{"compound": "gaseous TaCl5", "method": "ωB97X-D3(BJ)", "permanent electric dipole moment (μ) [D]": 0.00}
{"compound": "gaseous BH2N(C(CH3)(NCH(CH3)2))(CH(CH3)2)", "method": "PBE0-D3(BJ)", "μ_D [D]": 3.70, "HOMO eigenvalue [eV]": -6.23, "calculated HOMO/LUMO gap, ΔE(H-L) [eV]": 5.87, "zero-point energy (ZPE) [kJ/mol]": 700.6, "standard entropy S° at 298 K [J/(mol K)]": 495}
{"compound": "isolated neutral Na–Lu diatomic system", "system": "lowest electronic state found, positive if the Lu end is positive", "method": "scalar-relativistic r2SCAN", "dipole moment μ at an interatomic distance of 1.2 Å [D]": -0.30, "dipole moment μ at an interatomic distance of 1.3 Å [D]": -0.45, "dipole moment μ at an interatomic distance of 1.4 Å [D]": 0.46, "dipole moment μ at an interatomic distance of 1.5 Å [D]": 0.28, "dipole moment μ at an interatomic distance of 1.6 Å [D]": -0.14, "dipole moment μ at an interatomic distance of 1.8 Å [D]": -0.76}
{"compound": "gaseous cyclohexanone", "method": "ωB97M-V without VV10//ωB97X-D3(BJ)", "magnitude of the dipole moment [D]": 3.39, "average static electronic dipole polarizability [Å3]": 10.9}
{"compound": "gaseous SiCl2(CH2CH2CH3)(OB(OSiH3)2)", "method": "ωB97X-D3(BJ)", "permanent electric dipole moment (μ) [D]": 2.03}
{"compound": "gaseous SF3Cl", "system": "name: chlorotrifluorosulfur", "method": "ωB97M-V without VV10//ωB97X-D3(BJ)", "magnitude of the dipole moment [D]": 0.73}
{"compound": "gaseous W(tBu)F5", "method": "PBE0-D3(BJ)", "molecular dipole [D]": 3.16, "HOMO energy, E_HOMO [eV]": -8.34, "calculated HOMO-LUMO separation [eV]": 4.65, "zero-point energy (ZPE) [kJ/mol]": 351.8, "standard entropy S° at 298 K [J/(mol K)]": 466, "calculated harmonic wavenumber of the strongest IR absorption band [1/cm]": 682}
{"compound": "gaseous AlC3Cl2H9OSi, the monomer of Al2(OSiMe3)2Cl4", "system": "from the crystal with space group P21/c, 2 formula units per primitive cell", "method": "rev-vdW-DF2", "net dipole moment [D]": 1.96}
{"compound": "gaseous V(iPr)Cl3", "method": "PBE0-D3(BJ)", "molecular dipole [D]": 2.93, "HOMO energy, E_HOMO [eV]": -7.48, "calculated HOMO-LUMO separation [eV]": 3.73, "zero-point energy (ZPE) [kJ/mol]": 252.2, "standard entropy S° at 298 K [J/(mol K)]": 443, "calculated harmonic wavenumber of the strongest IR absorption band [1/cm]": 482}
{"compound": "gaseous Ti(nBu)(NMe2)3", "method": "PBE0-D3(BJ)", "molecular dipole [D]": 1.32, "HOMO energy, E_HOMO [eV]": -6.07, "calculated HOMO-LUMO separation [eV]": 5.65, "zero-point energy (ZPE) [kJ/mol]": 960.7, "standard entropy S° at 298 K [J/(mol K)]": 632, "calculated harmonic wavenumber of the strongest IR absorption band [1/cm]": 2972}
{"compound": "gaseous GaCl2(NSi2H6)", "system": "NSi2H6: disilylamido", "method": "PBE0-D3(BJ)", "molecular dipole [D]": 1.34, "HOMO energy, E_HOMO [eV]": -8.14, "calculated HOMO-LUMO separation [eV]": 6.51, "zero-point energy (ZPE) [kJ/mol]": 156.0, "standard entropy S° at 298 K [J/(mol K)]": 436, "calculated harmonic wavenumber of the strongest IR absorption band [1/cm]": 926}
{"compound": "gaseous TiMeF3", "system": "name: trifluoro(methyl)titanium", "method": "ωB97M-V without VV10//ωB97X-D3(BJ)", "magnitude of the dipole moment [D]": 1.54}
{"compound": "isolated neutral H–Ar diatomic system", "system": "lowest electronic state found, positive if the Ar end is positive", "method": "scalar-relativistic r2SCAN", "dipole moment μ at an interatomic distance of 2 Å [D]": 0.63, "dipole moment μ at an interatomic distance of 2.2 Å [D]": 0.42, "dipole moment μ at an interatomic distance of 2.4 Å [D]": 0.26, "dipole moment μ at an interatomic distance of 2.6 Å [D]": 0.16}
{"compound": "isolated neutral Sc–Nb diatomic system", "system": "lowest electronic state found, positive if the Nb end is positive", "method": "scalar-relativistic r2SCAN", "dipole moment μ at an interatomic distance of 0.6 Å [D]": 2.48, "dipole moment μ at an interatomic distance of 0.7 Å [D]": 2.46, "dipole moment μ at an interatomic distance of 0.8 Å [D]": 2.20, "dipole moment μ at an interatomic distance of 0.9 Å [D]": 1.44, "dipole moment μ at an interatomic distance of 1 Å [D]": 0.62, "dipole moment μ at an interatomic distance of 1.1 Å [D]": 0.69}
{"compound": "an isolated pair of neutral B and Na atoms", "system": "lowest electronic state found, positive if the Na end is positive", "method": "scalar-relativistic r2SCAN", "dipole moment μ at an interatomic distance of 1.2 Å [D]": 5.72, "dipole moment μ at an interatomic distance of 1.3 Å [D]": 5.68, "dipole moment μ at an interatomic distance of 1.4 Å [D]": 5.64, "dipole moment μ at an interatomic distance of 1.5 Å [D]": 5.61, "dipole moment μ at an interatomic distance of 1.6 Å [D]": 5.63, "dipole moment μ at an interatomic distance of 1.8 Å [D]": 5.89}
{"compound": "gaseous AlH3(py)", "system": "name: trihydrido(pyridine)aluminium", "method": "ωB97M-V without VV10//ωB97X-D3(BJ)", "magnitude of the dipole moment [D]": 7.38}
{"compound": "gaseous Zr(NEt2)(OMe)3", "method": "PBE0-D3(BJ)", "molecular dipole [D]": 0.17, "HOMO energy, E_HOMO [eV]": -5.92, "calculated HOMO-LUMO separation [eV]": 5.67, "zero-point energy (ZPE) [kJ/mol]": 687.6, "standard entropy S° at 298 K [J/(mol K)]": 618, "calculated harmonic wavenumber of the strongest IR absorption band [1/cm]": 1212}
{"compound": "isolated neutral Ca–Co diatomic system", "system": "lowest electronic state found, positive if the Co end is positive", "method": "scalar-relativistic r2SCAN", "dipole moment μ at an interatomic distance of 0.2 Å [D]": 1.42, "dipole moment μ at an interatomic distance of 0.25 Å [D]": -3.59, "dipole moment μ at an interatomic distance of 0.3 Å [D]": -3.61, "dipole moment μ at an interatomic distance of 0.35 Å [D]": -3.73, "dipole moment μ at an interatomic distance of 0.4 Å [D]": 1.61, "dipole moment μ at an interatomic distance of 0.45 Å [D]": 0.39}
{"compound": "gaseous [Ge(OMe)2]2", "method": "PBE0-D3(BJ)", "molecular dipole [D]": 0.02, "HOMO energy, E_HOMO [eV]": -6.72, "calculated HOMO-LUMO separation [eV]": 5.63, "zero-point energy (ZPE) [kJ/mol]": 442.7, "standard entropy S° at 298 K [J/(mol K)]": 535, "calculated harmonic wavenumber of the strongest IR absorption band [1/cm]": 1084}
{"compound": "gaseous Ru(CO)2(NH3)", "system": "name: amminedicarbonylruthenium", "method": "ωB97M-V without VV10//ωB97X-D3(BJ)", "magnitude of the dipole moment [D]": 7.57}
{"compound": "gaseous Y(SH)3", "system": "name: tris(sulfanyl)yttrium", "method": "ωB97M-V without VV10//ωB97X-D3(BJ)", "magnitude of the dipole moment [D]": 0.09}
{"compound": "gaseous Sn(tBu)(NMe2)3", "system": "name: (tert-butyl)tris(dimethylamido)tin", "method": "ωB97M-V without VV10//ωB97X-D3(BJ)", "magnitude of the dipole moment [D]": 1.31}
{"compound": "gaseous NbF5(thf)", "system": "thf: tetrahydrofuran", "method": "PBE0-D3(BJ)", "molecular dipole [D]": 6.08, "HOMO energy, E_HOMO [eV]": -8.98, "calculated HOMO-LUMO separation [eV]": 6.59, "zero-point energy (ZPE) [kJ/mol]": 343.6, "standard entropy S° at 298 K [J/(mol K)]": 477, "calculated harmonic wavenumber of the strongest IR absorption band [1/cm]": 674}
{"compound": "gaseous Ti(nPr)(NMe2)3", "method": "PBE0-D3(BJ)", "molecular dipole [D]": 1.27, "HOMO energy, E_HOMO [eV]": -6.07, "calculated HOMO-LUMO separation [eV]": 5.65, "zero-point energy (ZPE) [kJ/mol]": 886.0, "standard entropy S° at 298 K [J/(mol K)]": 606, "calculated harmonic wavenumber of the strongest IR absorption band [1/cm]": 2972}
{"compound": "an isolated pair of neutral Ca and Fe atoms", "system": "lowest electronic state found, positive if the Fe end is positive", "method": "scalar-relativistic r2SCAN", "dipole moment μ at an interatomic distance of 1.1 Å [D]": 1.02, "dipole moment μ at an interatomic distance of 1.2 Å [D]": 0.35, "dipole moment μ at an interatomic distance of 1.3 Å [D]": -0.38, "dipole moment μ at an interatomic distance of 1.4 Å [D]": -4.50, "dipole moment μ at an interatomic distance of 1.5 Å [D]": -4.64, "dipole moment μ at an interatomic distance of 1.6 Å [D]": -4.73}
{"compound": "gaseous HfCl2", "method": "PBE0-D3(BJ)", "molecular dipole [D]": 0.54, "HOMO energy, E_HOMO [eV]": -6.11, "calculated HOMO-LUMO separation [eV]": 3.48, "zero-point energy (ZPE) [kJ/mol]": 4.6, "standard entropy S° at 298 K [J/(mol K)]": 305, "calculated harmonic wavenumber of the strongest IR absorption band [1/cm]": 380}
{"compound": "gaseous NbMe5", "method": "PBE0-D3(BJ)", "molecular dipole [D]": 1.15, "HOMO energy, E_HOMO [eV]": -7.17, "calculated HOMO-LUMO separation [eV]": 5.36, "zero-point energy (ZPE) [kJ/mol]": 459.0, "standard entropy S° at 298 K [J/(mol K)]": 450, "calculated harmonic wavenumber of the strongest IR absorption band [1/cm]": 3098}
{"compound": "isolated neutral K–Mo diatomic system", "system": "lowest electronic state found, positive if the Mo end is positive", "method": "scalar-relativistic r2SCAN", "dipole moment μ at an interatomic distance of 1.2 Å [D]": 0.72, "dipole moment μ at an interatomic distance of 1.3 Å [D]": 0.47, "dipole moment μ at an interatomic distance of 1.4 Å [D]": 0.03, "dipole moment μ at an interatomic distance of 1.5 Å [D]": -0.66, "dipole moment μ at an interatomic distance of 1.6 Å [D]": -1.28, "dipole moment μ at an interatomic distance of 1.8 Å [D]": -5.54}
{"compound": "gaseous B(vinyl)3", "method": "PBE0-D3(BJ)", "molecular dipole [D]": 0.09, "HOMO energy, E_HOMO [eV]": -7.72, "calculated HOMO-LUMO separation [eV]": 5.56, "zero-point energy (ZPE) [kJ/mol]": 347.7, "standard entropy S° at 298 K [J/(mol K)]": 366, "calculated harmonic wavenumber of the strongest IR absorption band [1/cm]": 1459}
{"compound": "gaseous SnCl3(NCO)", "method": "PBE0-D3(BJ)", "molecular dipole [D]": 0.88, "HOMO energy, E_HOMO [eV]": -9.31, "calculated HOMO-LUMO separation [eV]": 6.27, "zero-point energy (ZPE) [kJ/mol]": 44.7, "standard entropy S° at 298 K [J/(mol K)]": 425, "calculated harmonic wavenumber of the strongest IR absorption band [1/cm]": 2346}
{"compound": "gaseous Ru(Me-amd)2(CO)2", "system": "Me-amd: N,N'-dimethylacetamidinato", "method": "PBE0-D3(BJ)", "molecular dipole [D]": 4.41, "HOMO energy, E_HOMO [eV]": -5.48, "calculated HOMO-LUMO separation [eV]": 5.08, "zero-point energy (ZPE) [kJ/mol]": 737.0, "standard entropy S° at 298 K [J/(mol K)]": 647, "calculated harmonic wavenumber of the strongest IR absorption band [1/cm]": 2054}
{"compound": "gaseous Pt(NH2NH)Cl(CO)2", "method": "ωB97X-D3(BJ)", "permanent electric dipole moment (μ) [D]": 3.36}